DFT results

NaBa3RuO6 in R-3c, Fe_Ru defect, substituted fraction x = 1/4 / hybrid DFT (HSE06) (remark: not the ground state) / unit-cell parameter a 10.08 Å / c-axis length 11.85 Å / mean dopant–neighbour distance over the 6 closest atoms 1.898 Å / relative change in volume per atom -0.865 %
SnGe2As4 in P-42m, Pb_Sn defect, substituted fraction x = 1/4 / DFT (r2SCAN) / unit-cell parameter a 5.531 Å / c-axis length 5.769 Å / mean dopant–neighbour distance over the 4 closest atoms 2.716 Å / relative change in volume per atom 0.837 %